Within HSEsol, C54 TiSi2 (+1.2% uniaxial strain along [100]) is found to have a min. optical phonon freq. at Γ (imag. as negative) of 191.4 cm-1.
half-Heusler VCoSn was studied in DFT-r2SCAN, where its directionally averaged hole effective mass (harmonic mean) equals 1.469 m0, its Voigt–Reuss–Hill shear modulus equals 63.66 GPa, its isotropic Young's modulus in the Voigt–Reuss–Hill (VRH) scheme equals 169.0 GPa, its stiffness matrix element C11 equals 284.6 GPa and its stiffness matrix element C12 equals 102.4 GPa.